First-principles data

- wurtzite AlN in P63mc, Zn on Al's site next to Zr on Al's site, charge -1, spin 1/2, about Cs symmetry: PBEsol on HSE06 geometries N↑ − N↓ summed over all Al atoms 0.19 electrons, N↑ − N↓ summed over all N atoms 0.24 electrons, N↑ − N↓ summed over all Zn atoms 0.02 electrons, N↑ − N↓ summed over all Zr atoms 0.55 electrons
- alpha-alumina, Ca_{Al}–H_{i} center, -1 charge state, S = 1/2, symmetry close to C1: r2SCAN on HSE06 geometries (remark: this charge is never the stable one) N↑ − N↓ summed over all Al atoms 0.02 electrons, N↑ − N↓ summed over all Ca atoms 0.00 electrons, N↑ − N↓ summed over all H atoms 0.65 electrons, N↑ − N↓ summed over all O atoms 0.33 electrons